formula	symmetry	system	functional	calculated bandgap [eV]
orthorhombic Hf1 Mo1 N3 W1	Imm2	at a pressure of 2.5 GPa	GGA-PBEsol	0.00
monoclinic Bi2 O8 Sb1 Ta1	P2/c	-	WC	2.54